Calculated properties

1. TiAl(110) slab [No. 47], 9.5 Å thick film: DFT-PBEsol mean distance to the nearest neighbour 2.733 Å, distance between the film's outermost nuclei 7.357 Å, shortest distance between two atoms 2.673 Å
2. 2H-CdI$_{2}$, nanosheet, number of layers: 1: DFT (LDA) electron affinity 3.9 eV
3. ordered Sc$_{0.5}$Al$_{0.5}$N [No. 33]: DFT (r2SCAN) lattice constant a 5.757 Å, lattice constant b 6.757 Å, lattice constant c 4.986 Å
4. Ge$_{2}$PBr, nanosheet: HSE06@PBE computed widest gap near the Fermi level 1.567 eV, computed gap between filled and empty levels 1.567 eV
5. ordered Ga$_{0.5}$Al$_{0.5}$P [No. 156], substitutional C on the P site (CP) (next to 3 Al and 1 Ga), substitution level 1/18: MACE-MPA-0 (machine-learned potential) substitution energy 1.7 eV
6. fcc Cu(311) slab, 14.0 Å thick film: DFT-PBEsol mean distance to the nearest neighbour 2.479 Å, distance between the film's outermost nuclei 12.67 Å, shortest distance between two atoms 2.439 Å
7. θ-Al$_{2}$O$_{3}$(100) slab [No. 12], 11.4 Å thick film: DFT (LDA) electron affinity 2.7 eV [measured: Al2O3 (phase not stated): electron affinity = 1.92 eV]
8. Zr$_{2}$CN [No. 123]: RPBE density of states within about 0.2 eV of the Fermi level 0.254 states/eV per atom, mean Fermi velocity 7.919 10⁵ m/s